Task: estimate the PET-OMAD-S (machine-learned potential) result for the (111) face of NiSi2 (#225) (thickness t = 15.7 Å).
Answer: surface formation energy 1.14 J/m2